When the Sr_Hf–V_O pair in ordered Hf0.5Zr0.5O2 in Pc, no. 7 (polar orthorhombic phase, Hf and Zr in alternate (001) planes, charge -1, spin 1/2, on the O site with 2 Hf and 1 Zr at a mean 2.11 Å, about C1 symmetry, nucleus: Zr with 7 O at 2.04 to 2.27 Å, 3.53 Å from the atom with the most spin) is calculated with DD-PBE0 on HSE06 geometries (remark: the isotropic part is numerically unsure by about 3 MHz; the isotropic part lacks core polarization), the ⁹¹Zr isotropic hyperfine coupling constant is -16.4 MHz.
We ran HSE06 on the F_O–Hf_Zr pair in baddeleyite (ZrO2) (charge 0, spin 1/2, on the O site with 3 Zr at a mean 2.09 Å, about C1 symmetry, nucleus: Zr with 7 O at 2.07 to 2.26 Å, 3.39 Å from the atom with the most spin) (remark: hardly checked against measurements for such a metal; much of the isotropic part may be the PAW potential's error; the isotropic part is numerically unsure by about 3 MHz; the orbital term is left out, and may be large; the isotropic part lacks core polarization) and found that its ⁹¹Zr isotropic hyperfine coupling constant is -6.30 MHz.
When the Zr_Al–V_N pair in wurtzite AlN in P6_3mc, no. 186 (charge -1, spin 1/2, about Cs symmetry, nucleus: Zr with 4 N at 2.12 to 2.86 Å, part of the defect and with the most spin) is calculated with HSE06 (remark: hardly checked against measurements for such a metal; much of the isotropic part may be the PAW potential's error; the isotropic part is numerically unsure by about 3 MHz; the orbital term is left out, and may be large; the isotropic part lacks core polarization), the ⁹¹Zr isotropic hyperfine coupling constant is -12.1 MHz.
We ran r2SCAN on HSE06 geometries on the Ti_Hf–Zr_Hf pair in ferroelectric orthorhombic HfO2 (charge +1, spin 1/2, about C1 symmetry, nucleus: Zr with 7 O at 2.01 to 2.51 Å, part of the defect, 4.68 Å from the atom with the most spin) (remark: hardly checked against measurements for such a metal; a lower, rearranged state exists; the isotropic part is numerically unsure by about 3 MHz; the electron may be partly the host's own; the isotropic part lacks core polarization; in a test radical the isotropic part was over 25% off the all-electron value) and found that its ⁹¹Zr isotropic hyperfine coupling constant is 0.17 MHz.
We ran PBEsol on HSE06 geometries on Al on Si's site next to a vacancy of O in ZrSiO4 in I41/amd (charge 0, spin 1/2, about Cs symmetry, nucleus: Zr with 7 O at 2.07 to 2.25 Å, 3.69 Å from the atom with the most spin) (remark: the isotropic part is numerically unsure by about 3 MHz; the isotropic part lacks core polarization) and found that its ⁹¹Zr isotropic hyperfine coupling constant is -40.6 MHz.
We ran DD-PBE0 on HSE06 geometries on N on O's site next to Zr on Al's site in alpha-Al2O3 in R-3c (charge -1, spin 1/2, about C1 symmetry, nucleus: Zr with 1 N at 2.06 Å and 5 O at 2.07 to 2.22 Å, part of the defect and with the most spin) (remark: hardly checked against measurements for such a metal; much of the isotropic part may be the PAW potential's error; the isotropic part is numerically unsure by about 3 MHz; the orbital term is left out, and may be large; the isotropic part lacks core polarization) and found that its ⁹¹Zr isotropic hyperfine coupling constant is 163 MHz.
We ran PBEsol on HSE06 geometries on Zr on Si's site next to interstitial K in α-quartz SiO2 in P3221 (charge 0, spin 1/2, about C1 symmetry, nucleus: Zr with 4 O at 1.98 to 2.03 Å, part of the defect and with the most spin) (remark: hardly checked against measurements for such a metal; this charge is never the stable one; much of the isotropic part may be the PAW potential's error; the isotropic part is numerically unsure by about 3 MHz; the orbital term is left out, and may be large; the isotropic part lacks core polarization) and found that its ⁹¹Zr isotropic hyperfine coupling constant is -393 MHz.